Computed values

With HSE06 ΔSCF on r2SCAN+rVV10 geometries, we obtain for a surface Ga atom (bonded to 3 N, and to O of the adsorbate; level with the adsorbate-free surface's top heavy atom) beside intact adsorbed EtOH on clean GaN(10-10) slab (coverage 1.01 × 10¹⁴ cm⁻²) (remark: its lab check passed, but had no case like this; at best metastable, as a reacted form is lower) a core-level Ga 2p3/2 binding-energy shift (relative to the substrate's own line) of 0.33 eV. With HSE06 ΔSCF on r2SCAN+rVV10 geometries, we obtain for a surface Ga atom (bonded to 5 O, and to N of the adsorbate; 1.7 Å below the adsorbate-free surface's top heavy atom) beside the adsorbed product of the step O-H* + Hf(NMe2)4 → O-Hf(NMe2)3* + HNMe2 on hydroxylated β-Ga2O3(010) surface with 5.8 terminal and 5.8 bridging OH groups per nm² (coverage 0.73 × 10¹⁴ cm⁻²) (remark: its lab check passed, but had no case like this; the product may have lower forms) a core-level Ga 2p3/2 binding-energy shift (relative to the substrate's own line) of -0.41 eV.